Simulation summary

PBEsol run on orthorhombic Ag5AuSn2 (space group Pmm2, No. 25), lattice fixed to that of Ag5CuSn2 finished: density of electronic states g(E) within roughly 0.2 eV on either side of the Fermi level = 0.289 states/eV per atom
LDA run on orthorhombic Hf4ZrN5 (space group Immm, No. 71) finished: density of electronic states g(E) within roughly 0.2 eV on either side of the Fermi level = 0.280 states/eV per atom
SCAN run on SnNb2S6, sheet (remark: doubtful: it includes the strain energy of another functional's geometry) finished: E_form = -0.8 eV per atom
PBE run on cubic LaAlO3 (space group Pm-3m, No. 221), under +1.12% shear between [001] and [110] (remark: doubtful) finished: hole eff. mass (directional harmonic avg.) = 0.922 m₀
HSE06@PBE run on monoclinic TaNbO5 (space group P2/m, No. 10), at a pressure of 20 GPa finished: computed energy gap = 4.2 eV
rev-vdW-DF2 run on triclinic H12CuSnN2O6 (space group P-1, No. 2) finished: net spin moment = 0.0 Bohr magnetons per atom
rVV10 run on trigonal ZrSn3Se8 (space group P-3m1, No. 164), biaxially strained by -1.5% in the (0001) plane (remark: doubtful: the gap is so narrow that the bands may be inverted) finished: hole eff. mass (directional harmonic avg.) = 0.620 m₀
r2SCAN run on orthorhombic PtPd5Si3 (space group Amm2, No. 38), +2.25% axial strain in the [001] direction finished: density of electronic states g(E) within roughly 0.2 eV on either side of the Fermi level = 0.194 states/eV per atom
rev-vdW-DF2 run on Ge2TeSe (space group Pmc21) finished: average volume per atom = 26 A^3/atom
PBE+D3(BJ) run on trigonal Se (space group P3121, No. 152) finished: a = 4.062 angstrom, lattice parameter c = 5.134 angstrom, crystallographic density Dx = 5.364 g/cm^3, avg. NN distance rNN = 2.444 angstrom, shortest Se–neighbor distance in the first coordination shell = 2.444 angstrom, maximum first-shell bond length around selenium = 2.444 angstrom; vs experimental value: a = 4.35, c = 4.95 Å (286 K), density = 4.8 g/cm³ (hexagonal-rhombohedral, gray)
PBE run on cubic MoCoSi (space group F-43m, No. 216) finished: average volume per atom = 14 A^3/atom
SevenNet-0 (machine-learned potential) run on trigonal MgZnPI (space group P3m1, No. 156) finished: E_form = -0.5 eV per atom